Within r2SCAN meta-GGA, As2 O12 P1 Y3 [C222, orthorhombic] (remark: doubtful: the cell and its end members may not have kept one structure) is found to have a mixing energy relative to YPO₄ and YAsO₄ in the P6222 structure of 1.683 meV per atom.